Calculated properties

crystal; symmetry; theory; lightness in the CIE L*a*b* color space; CIELAB a*; b*; metric chroma C*ab
Ru₂Rh₂Pt; P3̄m1, no. 164; r2SCAN meta-GGA; 89; 1; 0.00; 1
Er2Mg; I4/mmm; r2SCAN meta-GGA; 78; 2; -7; 7